Simulation summary

double perovskite PtZnLa2O6 (0 1 0) surface, film 5.7 angstroms in thickness
functional: r2SCAN+D3(BJ)
E_surf: 1.7 J/m²

Mg4Ca3 (0001) surface in P6_3/m, #176, film 8.2 angstroms in thickness
functional: AM05
remark: doubtful: it includes the strain energy of another functional's geometry
E_surf: 0.7 J/m²

PdMoHf4 (1 1 0) surface in P4/mmm, #123, film 7.0 angstroms in thickness
functional: r2SCAN+D3(BJ)
E_surf: 2.2 J/m²

GaAgCa2N (0 0 1) surface in P2_1/m, #11, film 22.1 angstroms in thickness
functional: vdW-DF-C09
remark: doubtful: it includes the strain energy of another functional's geometry
E_surf: 0.9 J/m²

HfCaN2 (11-20) surface in R-3m, #166, film 11.4 angstroms in thickness
functional: SCAN+rVV10
remark: doubtful: it includes the strain energy of another functional's geometry
E_surf: 2.4 J/m²

La6CSb2 (1 1 1) surface in Fm-3m, #225, film 5.8 angstroms in thickness
functional: mBEEF
remark: doubtful: it includes the strain energy of another functional's geometry
E_surf: 0.6 J/m²

InSc2N3 (1 0 0) surface in Pmmn, #59, film 9.6 angstroms in thickness
functional: DFT-LDA
remark: doubtful: it includes the strain energy of another functional's geometry
E_surf: 2.5 J/m²

Zr2PtGe2 in C2/m, (001) surface, 17.4 Å film
functional: vdW-DF-cx
remark: doubtful: it includes the strain energy of another functional's geometry
E_surf: 2.0 J/m²

Hf5VRu4 in P4/mmm, (110) surface, 9.1 Å film
functional: HISS
remark: doubtful: it includes the strain energy of another functional's geometry
E_surf: 2.2 J/m²

SnNbTa (1 0 0) surface in I4mm, #107, film 7.0 angstroms in thickness
functional: GGA-PBEsol
E_surf: 2.4 J/m²

AlZnMg3 (1 1 0) surface in C2/m, #12, film 16.7 angstroms in thickness
functional: HSE
remark: doubtful: it includes the strain energy of another functional's geometry
E_surf: 0.7 J/m²

NiZrGe (10-10) surface in P6_3mc, #186, film 14.1 angstroms in thickness
functional: GGA-PBEsol
E_surf: 2.4 J/m²

Ge4S2SeTe (11-20) surface in R3m, #160, film 9.8 angstroms in thickness
functional: GGA-PBEsol
E_surf: 0.3 J/m²

AcHO2 (1 0 0) surface in P2_1/m, #11, film 8.7 angstroms in thickness
functional: HSE
E_surf: 0.5 J/m²

CuPt-ordered In2PAs (11-20) surface in R3m, #160, film 4.2 angstroms in thickness
functional: r²SCAN
E_surf: 0.5 J/m²

HfTaAg in P4/nmm, (101) surface, 12.8 Å film
functional: r2SCAN+D3(BJ)
E_surf: 2.5 J/m²

Cs5HF4 in I4/m, (110) surface, 13.4 Å film
functional: PET-MAD-S 1.6 (machine-learned potential)
E_surf: 0.2 J/m²

Al2PAs (1 0 0) surface in Pmn2_1, #31, film 7.9 angstroms in thickness
functional: r²SCAN
E_surf: 0.8 J/m²

ReO3-type calcium hexafluorozirconate (0 0 1) surface, film 12.8 angstroms in thickness
functional: HSE03
remark: doubtful: it includes the strain energy of another functional's geometry
E_surf: 0.3 J/m²

InRh2Zr2 (1 0 0) surface in P4/mbm, #127, film 3.7 angstroms in thickness
functional: GGA-PBEsol
E_surf: 1.9 J/m²

BaMgY2O5 in Immm, (100) surface, 7.5 Å film
functional: DFT-LDA
remark: doubtful: it includes the strain energy of another functional's geometry
E_surf: 1.4 J/m²

AuSb in Pnma, (010) surface, 7.6 Å film
functional: MS-PBEl
remark: doubtful: it includes the strain energy of another functional's geometry
E_surf: 0.5 J/m²

BiRh6Mg5 (0 1 0) surface in Cmmm, #65, film 13.2 angstroms in thickness
functional: N12
remark: doubtful: it includes the strain energy of another functional's geometry
E_surf: 1.8 J/m²

AlIn2P3 (1 1 0) surface in Cmc2_1, #36, film 4.0 angstroms in thickness
functional: r2SCAN+rVV10
E_surf: 0.7 J/m²